First-principles data

Formula, Symmetry, Theory, Remark, E_f [eV/atom], measured
ordered LuTe₀.₅S₀.₅, "R3m, rhombohedral", BEEF-vdW, -, -1.5, -
Mg2ScCu, I4/mmm, BLYP, -, -0.2, -
TiTaCN, "Pmm2, orthorhombic", PBEsol, -, -0.8, -
TlBiS₂ (thallium bismuth sulfide), "R-3m, rhombohedral", PBEsol, -, -0.4, -
PdAlF6, C2/m, RPA@r2SCAN, -, -2.4, -
MgScAu2, P63/mmc, LDA, -, -0.8, -
CsKCd2As2, P4mm, PET-OMAD-S (machine-learned potential), -, -0.4, -
CdZnMgSe₃, "P2₁, monoclinic", PET-OMat-S (machine-learned potential), -, -0.9, -
BaAl2O4, C2, rev-vdW-DF2, doubtful: it includes the strain energy of another functional's geometry, -3.3, BaAl2O4 (P63): formation enthalpy = -2326 kJ/mol
Zr2MgAl, Pmmm, SCAN, -, -0.2, -
In₂Al₂P₃Bi, "Amm2, orthorhombic", LDA, -, -0.2, -
Sn₃S₂I₂, "C2/m, monoclinic", optB88-vdW, -, -0.7, -